Simulation summary

orthorhombic WMoSe₄ [Pmma], two-dimensional (2D) nanosheet, 2 layers thick
functional: DFT-LDA
ionization energy: 5.3 eV

trigonal PbCdSnTe₃ (112̄0) [P3m1], 6.6 Å thick film
functional: AM05
remark: doubtful: the cell's symmetry or starting geometry may have kept it from a lower structure
ionization energy: 4.6 eV

monoclinic Mg₂STe (010) [Cm], 6.5 Å thick film
functional: DFT (PBE)
ionization energy: 5.6 eV

rhombohedral InGaS₂ [R3m], two-dimensional (2D) nanosheet, 2 layers thick
functional: PBE+D4
remark: doubtful
ionization energy: 6.3 eV

pyrite FeS₂ (001) [Pa3̄], 10.6 Å thick film
functional: HSE06 hybrid DFT
remark: doubtful
ionization energy: 6.1 eV

BiSb3Te6 [Cm], sheet, 2 layers
functional: PBE+D3(BJ)
ionization energy: 4.7 eV

trigonal GaAlN₂ (112̄0) [P3m1], 4.7 Å thick film
functional: vdW-DF
ionization energy: 5.5 eV

ZnSiS3 [Cc], (010) surface, 5.6 Å film
functional: DFT (PBE)
ionization energy: 6.4 eV

monoclinic MgCd₃S₂Se₂ (010) [Cm], 4.2 Å thick film
functional: DFT (PBEsol)
ionization energy: 6.0 eV

Ga₂TeS, two-dimensional (2D) nanosheet
functional: HSE06@PBE
remark: doubtful
ionization energy: 6.1 eV

ZrTiO4 [Pmn21], (100) surface, 3.9 Å film
functional: HSE06 hybrid DFT
ionization energy: 8.7 eV

BiSbI₆, two-dimensional (2D) nanosheet
functional: DFT (PBEsol)
ionization energy: 6.2 eV